We ran rev-vdW-DF2 on a Ta_W center in PtWS3Te (space group P3m1) (1 in 4) (remark: doubtful) and found that its c-axis lattice parameter is 12.19 Å.

When Sr2GaTaO6 (space group P4/mcc) is calculated with PBEsol, the unit-cell edge length a is 5.549 Å, the c-axis lattice parameter is 7.989 Å, the mass density is 7.046 g/cm3, the mean nearest-neighbour (NN) spacing is 2.101 Å and the average distance from Ga to its 6 nearest neighbors is 2.002 Å.

We ran PET-OMat-S (machine-learned potential) on Ir3TeSe5 (space group Cm) and found that its isotropic aggregate VS is 2.151 km s⁻¹ and its θD from elastic constants is 259.3 K.

When GaIn2Sb3 (space group Imm2) is calculated with PBEsol, the formation energy is -0.1 eV per atom.

When ferroelectric LiNbO3 (space group R3c) is calculated with PBE0@PBE, the calculated electronic band gap is 6.2 eV. Experimentally, LiNbO3 (R3c) has an optical gap of 3.78 eV (single crystal, indirect, non-reduced crystal, optical absorption).

When a freestanding sheet of In6TeSe2S3 (space group Cm) (1 layer) is calculated with PBE+D4, the calculated smallest valence-to-conduction band gap at the same k-point is 1.555 eV.

We ran PBE on Zr3HfC2N2 (space group Cmmm) and found that its V/N is 12 Å³ per atom.

When Sn2ZnPt (space group P-3m1) is calculated with PET-OMAD-S (machine-learned potential), the formation energy is -0.4 eV per atom.